{"formula": "Zr3GeO8", "sg": "I-42m, No. 121", "xc": "r2SCAN meta-GGA", "bulk modulus [GPa]": 218}
{"formula": "Zn2GaMoO5", "sg": "P63/mmc", "xc": "r²SCAN+U", "bulk modulus [GPa]": 180}